Computed values

CaVO2 in R-3m by r²SCAN+U => mean on-site interatomic force constant (IFC) for Ca 179 N/m, mean on-site interatomic force constant (IFC) for V 198 N/m, mean on-site interatomic force constant (IFC) for O 163 N/m
Ca3(BO3)As in P6_3/mmc by r²SCAN => mean on-site interatomic force constant (IFC) for Ca 102 N/m, mean on-site interatomic force constant (IFC) for B 647 N/m, mean on-site interatomic force constant (IFC) for As 76 N/m, mean on-site interatomic force constant (IFC) for O 316 N/m
Ni5Si in Cmmm by r²SCAN => mean on-site interatomic force constant (IFC) for Ni 174 N/m, mean on-site interatomic force constant (IFC) for Si 133 N/m
La2MgNbO6 in P21/c by r²SCAN => mean on-site interatomic force constant (IFC) for La 169 N/m, mean on-site interatomic force constant (IFC) for Mg 170 N/m, mean on-site interatomic force constant (IFC) for Nb 396 N/m, mean on-site interatomic force constant (IFC) for O 156 N/m
RbBi2 in Fd-3m by r²SCAN+rVV10 => mean on-site interatomic force constant (IFC) for Rb 26 N/m, mean on-site interatomic force constant (IFC) for Bi 42 N/m
CoSn2 in I4/mcm by r²SCAN => mean on-site interatomic force constant (IFC) for Co 87 N/m, mean on-site interatomic force constant (IFC) for Sn 110 N/m
CuFeAlO4 in P2_1 by r²SCAN+U => mean on-site interatomic force constant (IFC) for Cu 206 N/m, mean on-site interatomic force constant (IFC) for Fe 305 N/m, mean on-site interatomic force constant (IFC) for Al 293 N/m, mean on-site interatomic force constant (IFC) for O 227 N/m
TlAg2AsS4 in I222 by r²SCAN => mean on-site interatomic force constant (IFC) for Tl 25 N/m, mean on-site interatomic force constant (IFC) for Ag 44 N/m, mean on-site interatomic force constant (IFC) for As 286 N/m, mean on-site interatomic force constant (IFC) for S 114 N/m
CaFeTeO6 in P-31c by r²SCAN+U (remark: Force constants that were fitted to randomly displaced supercells do give a clearly imaginary mode, which these waves may have missed) => mean on-site interatomic force constant (IFC) for Ca 99 N/m, mean on-site interatomic force constant (IFC) for Fe 383 N/m, mean on-site interatomic force constant (IFC) for Te 694 N/m, mean on-site interatomic force constant (IFC) for O 221 N/m
Zn2MnAl3S8 in R-3m by r²SCAN => mean on-site interatomic force constant (IFC) for Zn 102 N/m, mean on-site interatomic force constant (IFC) for Mn 150 N/m, mean on-site interatomic force constant (IFC) for Al 137 N/m, mean on-site interatomic force constant (IFC) for S 146 N/m
K2GeF6 in P6_3mc by r²SCAN => mean on-site interatomic force constant (IFC) for K 36 N/m, mean on-site interatomic force constant (IFC) for Ge 625 N/m, mean on-site interatomic force constant (IFC) for F 148 N/m
AlVSbO6 in P42nm by r²SCAN+U => mean on-site interatomic force constant (IFC) for Al 278 N/m, mean on-site interatomic force constant (IFC) for V 386 N/m, mean on-site interatomic force constant (IFC) for Sb 573 N/m, mean on-site interatomic force constant (IFC) for O 265 N/m
BaLa4Cu4FeO13 in P4/m by r²SCAN+U => mean on-site interatomic force constant (IFC) for Ba 74 N/m, mean on-site interatomic force constant (IFC) for La 143 N/m, mean on-site interatomic force constant (IFC) for Cu 263 N/m, mean on-site interatomic force constant (IFC) for Fe 268 N/m, mean on-site interatomic force constant (IFC) for O 137 N/m
KPuO2(CO3) in P6_3/mmc by r²SCAN => mean on-site interatomic force constant (IFC) for K 30 N/m, mean on-site interatomic force constant (IFC) for Pu 651 N/m, mean on-site interatomic force constant (IFC) for C 921 N/m, mean on-site interatomic force constant (IFC) for O 329 N/m
Ba3Sr2CaTe6 in C2/m by r²SCAN+rVV10 => mean on-site interatomic force constant (IFC) for Ba 64 N/m, mean on-site interatomic force constant (IFC) for Sr 63 N/m, mean on-site interatomic force constant (IFC) for Ca 47 N/m, mean on-site interatomic force constant (IFC) for Te 62 N/m
LaFe4Al8 in I4/mmm by r²SCAN => mean on-site interatomic force constant (IFC) for La 151 N/m, mean on-site interatomic force constant (IFC) for Fe 148 N/m, mean on-site interatomic force constant (IFC) for Al 118 N/m
Ba2Gd(BO3)2Cl in P21/m by r²SCAN => mean on-site interatomic force constant (IFC) for Ba 89 N/m, mean on-site interatomic force constant (IFC) for Gd 246 N/m, mean on-site interatomic force constant (IFC) for B 617 N/m, mean on-site interatomic force constant (IFC) for O 296 N/m, mean on-site interatomic force constant (IFC) for Cl 35 N/m
AgBi2RhO6 in R3 by r²SCAN => mean on-site interatomic force constant (IFC) for Ag 65 N/m, mean on-site interatomic force constant (IFC) for Bi 211 N/m, mean on-site interatomic force constant (IFC) for Rh 533 N/m, mean on-site interatomic force constant (IFC) for O 144 N/m
Al5C3N in P63/mmc by r²SCAN => mean on-site interatomic force constant (IFC) for Al 267 N/m, mean on-site interatomic force constant (IFC) for C 302 N/m, mean on-site interatomic force constant (IFC) for N 308 N/m
Mg2Se3O8 in C2/c by r²SCAN => mean on-site interatomic force constant (IFC) for Mg 148 N/m, mean on-site interatomic force constant (IFC) for Se 521 N/m, mean on-site interatomic force constant (IFC) for O 239 N/m
WNi4 in I4/m by r²SCAN => mean on-site interatomic force constant (IFC) for W 236 N/m, mean on-site interatomic force constant (IFC) for Ni 164 N/m
chalcopyrite TlCuS2 by r²SCAN => mean on-site interatomic force constant (IFC) for Tl 109 N/m, mean on-site interatomic force constant (IFC) for Cu 61 N/m, mean on-site interatomic force constant (IFC) for S 117 N/m
ZnPd2PtO6 in Cmmm by r²SCAN => mean on-site interatomic force constant (IFC) for Zn 79 N/m, mean on-site interatomic force constant (IFC) for Pd 533 N/m, mean on-site interatomic force constant (IFC) for Pt 498 N/m, mean on-site interatomic force constant (IFC) for O 258 N/m
YPSe3S in P-1 by r²SCAN+rVV10 => mean on-site interatomic force constant (IFC) for Y 117 N/m, mean on-site interatomic force constant (IFC) for P 311 N/m, mean on-site interatomic force constant (IFC) for Se 127 N/m, mean on-site interatomic force constant (IFC) for S 141 N/m